{"formula": "tetragonal Li₅La₅Si₄N₁₂", "sg": "#117", "case": "(110) face, terminated by half a plane of La₄N₄ over N, from the bulk band edges", "xc": "HSE06", "EA [eV]": 0.4}
{"formula": "kiddcreekite Cu₆SnWS₈", "case": "point defect Sn_Cu, under the most favorable growth conditions for the defect", "xc": "r2SCAN with HSE06 band edges", "remark": "further charges may be stable", "formation energy with the Fermi level at midgap [eV]": 1.48}
{"formula": "monoclinic Ba₂WO₃F₄", "sg": "#9", "case": "point defect Cl_O, site 4a: 0.06 0.41 0.18", "xc": "r2SCAN with HSE06 band edges", "300 K emission peak width (FWHM) for capture of a VBM hole by the 0 charge state [eV]": 0.74}
{"formula": "monoclinic ordered CuInSe₀.₅S₁.₅", "sg": "#5", "case": "point defect Mg_In", "xc": "r2SCAN with HSE06 band edges", "transition level ε(0/-) measured from the VBM [eV]": 0.05, "transition level ε(0/-) measured down from the CBM [eV]": 1.04}